{"compound": "V5Mo2Cr2", "space_group": "#2", "method": "r2SCAN meta-GGA", "Cr–Cr nearest-neighbor distance [Å]": 2.47, "shortest V–Cr bond length [Å]": 2.52, "V–V nearest-neighbor distance [Å]": 2.52, "shortest V–Mo bond length [Å]": 2.55}
{"compound": "iridium tetraiodide (IrI4)", "space_group": "#12", "method": "HSE06 hybrid DFT", "calculated E_gap [eV]": 2.16}
{"compound": "ZrPd3", "space_group": "#194", "method": "r2SCAN meta-GGA", "remark": "metallic, and in good metals electrons carry most of the heat", "Pugh's ratio B/G": 2.65, "speed of sound (longitudinal) [km s⁻¹]": 5.12, "transverse wave speed cT [km s⁻¹]": 2.56, "average elastic wave velocity vm [km s⁻¹]": 2.87, "Debye temperature [K]": 340, "minimal lattice thermal conductivity (k_min) [W/mK]": 0.90}
{"compound": "Mg2Ir2Zn3", "space_group": "C2/m", "method": "r2SCAN meta-GGA", "reflectance at 450 nm [%]": 47, "reflectance at 550 nm [%]": 54, "reflectance at 633 nm [%]": 52, "reflectance at 650 nm [%]": 51}
{"compound": "ordered SnTe0.5Se1.5", "space_group": "#31", "method": "HSE06 hybrid DFT", "calculated E_gap [eV]": 0.29}
{"compound": "LiAuP2", "space_group": "Cc", "method": "r2SCAN meta-GGA", "me* (⊥ ab) [m_e]": 0.28, "effective electron mass in the b direction [m_e]": 0.43, "conduction-band effective mass along a [m_e]": 0.49}
{"compound": "Mg30NiMnO32", "space_group": "#123", "method": "r2SCAN+U", "ab-plane hole mass [m_e]": 21, "hole effective mass along [001] [m_e]": 24}
{"compound": "Sc2TaC3", "space_group": "#12", "method": "r2SCAN meta-GGA", "ε2^inter(0.5 eV)": 53, "ε2^inter(0.75 eV)": 36, "ε2^inter(1 eV)": 17, "ε2^inter(1.25 eV)": 13, "ε2^inter(1.5 eV)": 13, "ε2^inter(2 eV)": 11}